Computed values

magnesium calcium chloride MgCaCl4, two-dimensional crystal | PBEsol | electron affinity 2.66 eV
SnSSe, two-dimensional crystal | MS2 | electron affinity 5.22 eV